Q: What does MS2 give for HfZrB4 (space group Pmma) (2 + 2 superlattice)?
A: The density of states within about 0.4 eV of the Fermi energy is 0.094 states/eV per atom.

Task: estimate the WC result for VW (space group Pm-3m).
Answer: density of states within about 0.4 eV of the Fermi energy 0.872 states/eV per atom